According to r2SCAN+rVV10, Au2F8Sn in P-1, #2 (at 300 K) has a third- to second-order force ratio F_3/F_2 in percent at classical thermal displacements of 18, a percent of heat-carrying phonon scattering due to four-phonon processes of 23 and a Wigner coherence term as a percentage of total κ_L of 13.

At the r2SCAN+U level, alpha-FeO4S (at 300 K) shows a third- to second-order force ratio F_3/F_2 in percent at classical thermal displacements of 13, a percent of heat-carrying phonon scattering due to four-phonon processes of 11 and a Wigner coherence term as a percentage of total κ_L of 5.

At the DFT (r2SCAN) level, In2O6SnSr in R-3, #148 (at 300 K) shows a third- to second-order force ratio F_3/F_2 in percent at classical thermal displacements of 16, a percent of heat-carrying phonon scattering due to four-phonon processes of 4 and a Wigner coherence term as a percentage of total κ_L of 2.

At the DFT (r2SCAN) level, TaGe2 in P6222 (at 300 K) shows a third- to second-order force ratio F_3/F_2 in percent at classical thermal displacements of 14, a percent of heat-carrying phonon scattering due to four-phonon processes of 5 and a Wigner coherence term as a percentage of total κ_L of 2.

According to r2SCAN+U, double perovskite NiO6RuY2 (at 600 K) has a third- to second-order force ratio F_3/F_2 in percent at classical thermal displacements of 22, a percent of heat-carrying phonon scattering due to four-phonon processes of 10 and a Wigner coherence term as a percentage of total κ_L of 20.

According to DFT (r2SCAN), Ba2Yb(BO3)2Cl in P21/m (at 300 K) has a third- to second-order force ratio F_3/F_2 in percent at classical thermal displacements of 14, a percent of heat-carrying phonon scattering due to four-phonon processes of 11 and a Wigner coherence term as a percentage of total κ_L of 18.

At the DFT (r2SCAN) level, Ga4B6O15 in R3 (at 600 K) shows a third- to second-order force ratio F_3/F_2 in percent at classical thermal displacements of 18, a percent of heat-carrying phonon scattering due to four-phonon processes of 10 and a Wigner coherence term as a percentage of total κ_L of 17.

At the DFT (r2SCAN) level, double perovskite Ca3O6W (at 300 K) shows a third- to second-order force ratio F_3/F_2 in percent at classical thermal displacements of 16, a percent of heat-carrying phonon scattering due to four-phonon processes of 18 and a Wigner coherence term as a percentage of total κ_L of 25.

According to DFT (r2SCAN), N5Nb4 in I4/m, #87 (at 600 K) has a third- to second-order force ratio F_3/F_2 in percent at classical thermal displacements of 20, a percent of heat-carrying phonon scattering due to four-phonon processes of 14 and a Wigner coherence term as a percentage of total κ_L of 5.

At the r2SCAN+rVV10 level, ThCl4 in I41/a (at 600 K) shows a third- to second-order force ratio F_3/F_2 in percent at classical thermal displacements of 24, a percent of heat-carrying phonon scattering due to four-phonon processes of 13 and a Wigner coherence term as a percentage of total κ_L of 18.

At the DFT (r2SCAN) level, ErFS in P4/nmm, #129 (at 600 K) shows a third- to second-order force ratio F_3/F_2 in percent at classical thermal displacements of 19, a percent of heat-carrying phonon scattering due to four-phonon processes of 12 and a Wigner coherence term as a percentage of total κ_L of 12.

At the DFT (r2SCAN) level, Si3W5 in I4/mcm, #140 (at 600 K) shows a third- to second-order force ratio F_3/F_2 in percent at classical thermal displacements of 16, a percent of heat-carrying phonon scattering due to four-phonon processes of 9 and a Wigner coherence term as a percentage of total κ_L of 6.

According to DFT (r2SCAN), cubic GdNiSb (at 600 K) has a third- to second-order force ratio F_3/F_2 in percent at classical thermal displacements of 20, a percent of heat-carrying phonon scattering due to four-phonon processes of 16 and a Wigner coherence term as a percentage of total κ_L of 4.

According to r2SCAN+rVV10, AlLaTe3 in C2/m, #12 (at 300 K) has a third- to second-order force ratio F_3/F_2 in percent at classical thermal displacements of 18, a percent of heat-carrying phonon scattering due to four-phonon processes of 6 and a Wigner coherence term as a percentage of total κ_L of 8.

At the r2SCAN+rVV10 level, Mn2Sb2Sr in P-3m1, #164 (at 300 K) shows a third- to second-order force ratio F_3/F_2 in percent at classical thermal displacements of 22, a percent of heat-carrying phonon scattering due to four-phonon processes of 8 and a Wigner coherence term as a percentage of total κ_L of 1.

According to r2SCAN+U, AlO5Sr2V in Ima2, #46 (at 600 K) has a third- to second-order force ratio F_3/F_2 in percent at classical thermal displacements of 21, a percent of heat-carrying phonon scattering due to four-phonon processes of 12 and a Wigner coherence term as a percentage of total κ_L of 25.